1. a-InGaZnO₄, In atom (bonded to 6 O at 2.06 to 2.36 Å), pristine, quenched model 8: HSE06 on r2SCAN geometries (remark: such values missed their lab check, which had only other elements; a learned potential made the glass) quadrupole coupling C_Q of ¹¹⁵In -313 MHz